We ran r2SCAN ΔSCF on r2SCAN+rVV10 geometries on a surface Si atom (bonded to 3 N, and to Cl of the adsorbate; 0.3 Å below the adsorbate-free surface's top heavy atom; one of 3 alike) beside reacted Si2Cl6 (split into Cl4Si2 (on N and Si) and 2 × Cl (on Si)) on bare β-Si₃N₄ (0001) surface (adsorbate coverage of 0.67 per nm²) (remark: its lab check passed, but had no case like this; the surface is metastable, as it has a lower form; other products may be lower) and found that its EB(Si 2p3/2) (adsorbate-free surface E_vac = 0, calibrated to one experimental line) is 107.02 eV, its XPS chemical shift of Si 2p3/2 from the substrate component is 0.21 eV, its initial-state Si 2p3/2 chemical shift referenced to the substrate signal is 0.26 eV and its Si 2p3/2 final-state shift vs. the substrate line is -0.05 eV.

We ran r2SCAN ΔSCF on r2SCAN+rVV10 geometries on a surface Si atom (bonded to 2 Si and Ge, and to C of the adsorbate; 0.6 Å below the adsorbate-free surface's top heavy atom) beside intact adsorbed Ru(EtCp)2 on clean Si₀.₅Ge₀.₅(100)-p(2×2) with buckled dimers (adsorbate coverage of 0.82 per nm²) (remark: its lab check passed, but had no case like this; one random arrangement of the alloy; partly dissociated, with a bond stretched by over 18%) and found that its EB(Si 2p3/2) (adsorbate-free surface E_vac = 0, calibrated to one experimental line) is 104.38 eV, its XPS chemical shift of Si 2p3/2 from the substrate component is 0.17 eV, its initial-state Si 2p3/2 chemical shift referenced to the substrate signal is 0.04 eV and its Si 2p3/2 final-state shift vs. the substrate line is 0.13 eV.

When a surface Si atom (bonded to 2 Si and 4 Ti, and to W of the adsorbate; 0.1 Å below the adsorbate-free surface's top heavy atom) beside reacted WCl5 (split into Cl4W (on Si and Ti) and Cl (on Ti)) on TiSi₂(001) (Strukturbericht C54, clean surface) (adsorbate coverage of 0.64 per nm²) is calculated with RPBE ΔSCF on r2SCAN+rVV10 geometries (remark: its lab check passed, but had no case like this; the thin slab distorts; the surface is metastable, as it has a lower form; other products may be lower), the BE(Si 2p3/2) relative to the Fermi edge with single-line experimental calibration is 99.34 eV and the XPS chemical shift of Si 2p3/2 from the substrate component is 0.27 eV.

We ran PBEsol ΔSCF on r2SCAN+rVV10 geometries on a surface Si atom (bonded to 3 C, and to F of the adsorbate; level with the adsorbate-free surface's top heavy atom; one of 2 alike) beside reacted ClF3 (split into ClF (with no bond to the surface) and 2 × F (on Si)) on (0001)-oriented 4H-SiC with all top-layer Si atoms capped 1:1 by H (adsorbate coverage of 1.02 per nm²) (remark: other products may be lower) and found that its EB(Si 2p3/2) (adsorbate-free surface E_vac = 0, calibrated to one experimental line) is 106.15 eV and its XPS chemical shift of Si 2p3/2 from the substrate component is 0.57 eV.

When a Si atom (in SiH4, which has no bond to the surface; bonded to 4 H) of reacted Si2H6 (split into H3OSi (with OH from the slab, on Ge) and H4Si (with no bond to the surface)) on OH/H-terminated Ge(100)-(2×1) (one of each per dimer, all OH on the same side of the dimer row) (adsorbate coverage of 0.78 per nm²) is calculated with r2SCAN ΔSCF on r2SCAN+rVV10 geometries (remark: its lab check passed, but had no case like this; other products may be lower), the EB(Si 2p3/2) (adsorbate-free surface E_vac = 0, calibrated to one experimental line) is 105.40 eV.

We ran PBEsol ΔSCF on r2SCAN+rVV10 geometries on a Si atom (bonded to C and 3 Cl) of intact adsorbed SiMeCl3 on Ru(0001) with a quarter monolayer of atomic oxygen adsorbed at hcp hollows in a (2×2) arrangement (adsorbate coverage of 0.99 per nm²) (remark: its lab check passed, but had no case like this; at best metastable, as a reacted form is lower) and found that its BE(Si 2p3/2) relative to the Fermi edge with single-line experimental calibration is 102.56 eV.

We ran PBEsol ΔSCF on r2SCAN+rVV10 geometries on a surface Si atom (bonded to 3 Si, and to Cl of the adsorbate; 0.3 Å below the adsorbate-free surface's top heavy atom) beside the adsorbed product of the step SiCl3* → SiCl2* + Cl* (earlier: Si2Cl6 dissociates at its bond to SiCl3; SiCl3 = trichlorosilyl) on bare Si(100) slab with p(2×2) dimer buckling (adsorbate coverage of 0.85 per nm²) (remark: its lab check passed, but had no case like this; the product may have lower forms) and found that its EB(Si 2p3/2) (adsorbate-free surface E_vac = 0, calibrated to one experimental line) is 105.12 eV and its XPS chemical shift of Si 2p3/2 from the substrate component is 0.78 eV.

When a Si atom (bonded to H and 3 N) of intact adsorbed SiH(NMe2)3 on clean (101)-oriented anatase-type TiO₂ surface (adsorbate coverage of 0.86 per nm²) is calculated with r2SCAN ΔSCF on r2SCAN+rVV10 geometries (remark: its lab check passed, but had no case like this; at best metastable, as a reacted form is lower), the EB(Si 2p3/2) (adsorbate-free surface E_vac = 0, calibrated to one experimental line) is 107.24 eV.

We ran PBEsol ΔSCF on r2SCAN+rVV10 geometries on a Si atom (in I2Si; bonded to 2 I, and to Co and Si of the surface) of reacted SiI4 (split into I2Si (on Co and Si) and 2 × I (on Co and Si)) on bare CoSi2(111), ending in a Si-Co-Si trilayer (coverage 0.91 per nm²) (remark: its lab check passed, but had no case like this; other products may be lower) and found that its BE(Si 2p3/2) relative to the Fermi edge with single-line experimental calibration is 100.25 eV and its XPS chemical shift of Si 2p3/2 from the substrate component is 0.68 eV.

When a Si atom (in C3H9Si; bonded to 3 C, and to O of the surface) of the adsorbed product of the step SiMe3(NMe2) → SiMe3* + NMe2* on W(110), with half a layer of O in threefold hollows (2×1) (coverage 0.88 per nm²) is calculated with PBEsol ΔSCF on r2SCAN+rVV10 geometries (remark: its lab check passed, but had no case like this; the product may have lower forms), the BE(Si 2p3/2) relative to the Fermi edge with single-line experimental calibration is 101.12 eV.

We ran RPBE ΔSCF on r2SCAN+rVV10 geometries on a Si atom (bonded to 2 H and 2 N, and to 4 Mo of the surface) of intact adsorbed SiH2(NEt2)2 on clean (110) surface of molybdenum (adsorbate coverage of 0.65 per nm²) (remark: its lab check passed, but had no case like this; at best metastable, as a reacted form is lower) and found that its BE(Si 2p3/2) relative to the Fermi edge with single-line experimental calibration is 100.69 eV.

When a Si atom (in H8NSi3; bonded to 3 H and N; Si-N 1.84 Å) of reacted trisilylamine (split into H8NSi3 (on Ga and O) and H (on Ga)) on bare β-Ga₂O₃ (010) surface (adsorbate coverage of 0.73 per nm²) is calculated with HSE06 ΔSCF on r2SCAN+rVV10 geometries (remark: its lab check passed, but had no case like this; the surface is metastable, as it has a lower form; other products may be lower), the EB(Si 2p3/2) (adsorbate-free surface E_vac = 0, calibrated to one experimental line) is 107.65 eV.

When a Si atom (in C4H13N2Si; bonded to H and 2 N, and to O of the surface) of reacted SiH(NMe2)3 (split into C4H13N2Si (on Hf and O) and C2H6N (on Hf)) on clean monoclinic HfO₂(001) surface (adsorbate coverage of 0.95 per nm²) is calculated with r2SCAN ΔSCF on r2SCAN+rVV10 geometries (remark: its lab check passed, but had no case like this; the surface is metastable, as it has a lower form; other products may be lower), the EB(Si 2p3/2) (adsorbate-free surface E_vac = 0, calibrated to one experimental line) is 106.74 eV.

We ran RPBE ΔSCF on r2SCAN+rVV10 geometries on a Si atom (bonded to 2 C and 2 Cl) of intact adsorbed SiMe2Cl2 on Ir(111), with a quarter layer of O in fcc hollows (2×2) (coverage 0.98 per nm²) (remark: its lab check passed, but had no case like this; at best metastable, as a reacted form is lower) and found that its BE(Si 2p3/2) relative to the Fermi edge with single-line experimental calibration is 101.62 eV.

We ran PBEsol ΔSCF on r2SCAN+rVV10 geometries on a surface Si atom (bonded to 3 O, and to N of the adsorbate; 0.1 Å below the adsorbate-free surface's top heavy atom) beside the adsorbed product of the step SiMe3(NMe2) → SiMe3* + NMe2* on hydroxyl-free, siloxane-reconstructed α-quartz SiO₂(0001) surface (adsorbate coverage of 0.70 per nm²) (remark: its lab check passed, but had no case like this; the product may have lower forms) and found that its EB(Si 2p3/2) (adsorbate-free surface E_vac = 0, calibrated to one experimental line) is 108.12 eV and its XPS chemical shift of Si 2p3/2 from the substrate component is -0.62 eV.